crystal; space group; case; functional; electronic density of states near the Fermi level (within about 0.4 eV) [states/eV per atom]
InLiO; No. 123; neutral O vacancy defect (Vac_O), 24-atom supercell; LDA; 0.176